Calculated properties

With r2SCAN+rVV10, we obtain for monoclinic barium gallium arsenide BaGa₂As₂ (space group P2₁/c, #14) (300 K) a lattice thermal conductivity of 2.4 W/(m K), an isotopically pure lattice thermal conductivity of 2.4 W/(m K), a lattice thermal conductivity in 100 nm grains of 1.6 W/(m K), a lattice thermal diffusivity of 1.5 mm²/s, an isochoric heat capacity of 1.55 MJ/(m³ K) and a heat capacity weighted anharmonic linewidth percent of frequency of 1.4.